Computed values

A substitutional In impurity at the Hf site next to a substitutional Sc impurity at the Hf site in monoclinic HfO2 (P21/c) (charge -1, spin 1/2, about C1 symmetry, nucleus: Hf with 7 O at 2.05 to 2.25 Å, 2.1 Å from the atom with the most spin) was studied in PBEsol on HSE06 geometries (remark: a lower, rearranged state exists; the isotropic part lacks core polarization), where its isotropic ¹⁷⁷Hf hyperfine coupling a equals -13.9 MHz and its axial ¹⁷⁷Hf hyperfine coupling b (A∥ = a + 2b) equals -0.42 MHz.